the BaSrIrGa(112̄0) surface [R3m] (6.5-Å-thick slab) was studied in DFT-HSE06, where its density of states within about 0.2 eV of the Fermi level equals 0.648 states/eV per atom.
the Hf₂VZn(110) surface [P4/mmm] (16.2-Å-thick slab) was studied in DFT-HSE06 (remark: doubtful: it includes the strain energy of another functional's geometry), where its surface energy equals 0.53 J/m².
Pb on the Mn site (Pb(Mn)) in CuAu-I-type MnPd (1-in-16 replacement) was studied in DFT-PBEsol, where its substitution energy equals 0.25 eV.
the RuCo₂CuAl₄(100) surface [I4/mmm] (9.8-Å-thick slab) was studied in DFT-HSE06 (remark: doubtful: it includes the strain energy of another functional's geometry), where its surface energy equals 1.64 J/m².